Computed values

[r2SCAN+rVV10] otherwise H-covered Si(110), band of the bend of SiH bonded to three Si (mixed with the bend of H bonded to Ge and Si; 2 modes per cell) at the reacting site after the step GeH3* → GeH* + H2(g) (at two bonded surface atoms (Si-GeH3 and Si-H)), 1.3 nm² cell (remark: not checked against measurements; this method's intensities are noisy on Si and Ge, and weak ones by twofold or more; the product may have lower forms): infrared intensity (per cell, field normal to the surface) = 1.6 km/mol
[DFT (PBEsol)] a-SiO2 terminated by OH at an areal density of 4.1 nm⁻², band of the Si-O stretch of OH bonded to Si (mixed with the motion of the slab's own bonds; the lower in wavenumber of 2 such; one mode per cell) at the reacting site before the step O-H* + O-SiH3* → (O)2SiH2* + H2 (earlier: SiH3(NiPr2) binds at O-H and loses NiPr2 as HNiPr2), supercell cross-section 1.5 nm² (remark: not checked against measurements; one small patch, and a learned potential made the glass): infrared intensity (per cell, field normal to the surface) = 38 km/mol